Computed values

When PbAl2S4 [I-4] is calculated with r2SCAN+rVV10, the ρ<sub>calc</sub> is 3.91 g/cm^3, the energy above the convex hull of competing phases is 54 meV atom⁻¹ and the E<sub>coh</sub> is 4.35 eV per atom. Experiment gives PbAl2S4 (tetragonal) a density of 4.17 g/cm³ (directly measured, not X-ray).

When RbAuF<sub>2</sub> [R-3m] is calculated with r²SCAN, the ρ<sub>calc</sub> is 5.15 g/cm^3, the energy above the convex hull of competing phases is 105 meV atom⁻¹ and the E<sub>coh</sub> is 3.31 eV per atom.

We ran r2SCAN+D4 on Hg<sub>2</sub>SbF<sub>7</sub> [C2/m] and found that its ρ<sub>calc</sub> is 5.99 g/cm^3 and its energy above the convex hull of competing phases is 25 meV atom⁻¹.

We ran r²SCAN on Ba3Zr2O7 [I4/mmm] and found that its ρ<sub>calc</sub> is 6.08 g/cm^3, its energy above the convex hull of competing phases is -1 meV atom⁻¹ and its E<sub>coh</sub> is 6.59 eV per atom.

We ran r2SCAN+rVV10 on Ag2Cd5In4Se12 [I222] and found that its ρ<sub>calc</sub> is 5.58 g/cm^3, its energy above the convex hull of competing phases is 5 meV atom⁻¹ and its E<sub>coh</sub> is 3.07 eV per atom.

When LiCuAl [P3m1] is calculated with r²SCAN, the ρ<sub>calc</sub> is 4.09 g/cm^3, the energy above the convex hull of competing phases is 18 meV atom⁻¹, the E<sub>coh</sub> is 3.24 eV per atom and the N(E<sub>F</sub>) is 0.26 per eV per atom.

When Cs3H2F [P4/mmm] is calculated with r2SCAN+rVV10, the ρ<sub>calc</sub> is 4.61 g/cm^3, the energy above the convex hull of competing phases is 22 meV atom⁻¹ and the E<sub>coh</sub> is 2.47 eV per atom.

When Li<sub>2</sub>NiGe [F-43m] is calculated with GGA-PBEsol, the ρ<sub>calc</sub> is 5.08 g/cm^3 and the N(E<sub>F</sub>) is 0.42 per eV per atom.

We ran r²SCAN on Ir<sub>2</sub>BeGe<sub>2</sub> [P-3m1] and found that its ρ<sub>calc</sub> is 12.32 g/cm^3, its energy above the convex hull of competing phases is 188 meV atom⁻¹, its E<sub>coh</sub> is 5.38 eV per atom and its N(E<sub>F</sub>) is 0.37 per eV per atom.

We ran r2SCAN+rVV10 on In2Pb4Sn [P-1] and found that its ρ<sub>calc</sub> is 9.71 g/cm^3, its energy above the convex hull of competing phases is 38 meV atom⁻¹, its E<sub>coh</sub> is 2.99 eV per atom and its N(E<sub>F</sub>) is 0.49 per eV per atom.

We ran r2SCAN+rVV10 on Rb<sub>2</sub>PdC<sub>2</sub> [P-31m] and found that its ρ<sub>calc</sub> is 3.86 g/cm^3, its energy above the convex hull of competing phases is 13 meV atom⁻¹ and its E<sub>coh</sub> is 4.32 eV per atom.

We ran r²SCAN on ScBeB<sub>4</sub> [Cmmm] and found that its ρ<sub>calc</sub> is 3.17 g/cm^3, its E<sub>coh</sub> is 5.95 eV per atom and its N(E<sub>F</sub>) is 0.12 per eV per atom.

We ran r²SCAN on CuIn<sub>2</sub> [P4/mmm] and found that its ρ<sub>calc</sub> is 7.97 g/cm^3, its energy above the convex hull of competing phases is 62 meV atom⁻¹, its E<sub>coh</sub> is 2.91 eV per atom and its N(E<sub>F</sub>) is 0.28 per eV per atom.

When CuGaGeSiAs<sub>4</sub> [I-4] is calculated with r²SCAN, the ρ<sub>calc</sub> is 5.14 g/cm^3 and the E<sub>coh</sub> is 3.53 eV per atom.

We ran GGA-PBEsol on Sc<sub>3</sub>CrC<sub>4</sub> [Immm] and found that its ρ<sub>calc</sub> is 4.38 g/cm^3 and its N(E<sub>F</sub>) is 0.24 per eV per atom.

When PaRu [Cmcm] is calculated with r²SCAN, the ρ<sub>calc</sub> is 13.36 g/cm^3, the energy above the convex hull of competing phases is -192 meV atom⁻¹, the E<sub>coh</sub> is 6.96 eV per atom and the N(E<sub>F</sub>) is 0.87 per eV per atom.